ordered Mg0.5Cd0.5Se in P21/m, No. 11 | r2SCAN | lowest ω_opt(Γ) (< 0 if imaginary) 20.19 cm⁻¹
W3NbMo2Ru3Ni3 in P-1 | r2SCAN+rVV10 (remark: doubtful: the average over energy may be far from the value at the Fermi level itself, and can even change the other way) | DOS within ~0.4 eV of E_F 0.604 states/eV per atom
TaS2 in Cm, No. 8 | HSE06+D3(BJ) | computed E_gap 0.00 eV
BaSrSeSO8 in P3m1, +1% biaxial strain in the (10-10) plane, other dimensions held | r2SCAN (remark: without LO-TO splitting) | ω_max(Γ) 1156 cm⁻¹
Ba2Y2Ag2S2Te3Se in Cm, No. 8 | r2SCAN | K_0 46 GPa
LiNb3O8 in C2/c, No. 15 | r2SCAN+D3(BJ) | CBM effective mass 1.53 m₀
Cs3RbCu2As2 in Pm, No. 6 | PET-OMAD-S (machine-learned potential) | Hill shear modulus 6.45 GPa | Hill-averaged Young's modulus 17.23 GPa | polycrystalline Poisson's ratio ν (Hill average) 0.335 | speed of sound (longitudinal, polycrystalline) 2.318 km s⁻¹ | transverse acoustic velocity v_T in polycrystalline form 1.154 km s⁻¹ | Debye temperature (elastic) 120.7 K
CH4 in I-43m, at 1 GPa | PBEsol+D3(BJ) (remark: without LO-TO splitting) | ω_max(Γ) 3084 cm⁻¹
Ga4TeS3Se2 in Cm | PET-OMat-S (machine-learned potential) (remark: doubtful: the cell and its end members may not have kept one structure) | alloy formation enthalpy from the I41md parent compounds Ga2S2Se and Ga2Te2Se 3.837 meV/atom
Ga2Se5 in I4/m, No. 87 | HLE17 | CBM effective mass 0.33 m₀
layered LiNbO2, under biaxial strain of +2% in the (10-10) plane, other dimensions fixed | HSE06 | lowest ω_opt(Γ) (< 0 if imaginary) 56.70 cm⁻¹
SrRhSi in P4/nmm | PBEsol (remark: without LO-TO splitting) | ω_max(Γ) 356 cm⁻¹